Simulation summary

transition-state theory on r²SCAN+rVV10 run on SiOₓ glass (x = 1.75, simulated as Si40O70), one NH3 molecule, at one cell's bottleneck, in a ring of 7 Si and 6 O atoms, centred 2.39 Å from the nearest atom of the undisturbed glass, closest contact H to O 2.02 Å (remark: not checked against measurements; the glass is a bond-switching model; may hold only below about 10^3 Pa; uncertain by an order of magnitude or more; a real film may be far more permeable) finished: decadic logarithm of the gas permeability coefficient in mol·m⁻¹·s⁻¹·Pa⁻¹ for that cell at infinite dilution and 25 °C = -21.7